r²SCAN run on B2 ScRu (Pm-3m) finished: DOS near EF (about ±0.4 eV) = 0.778 states/eV per atom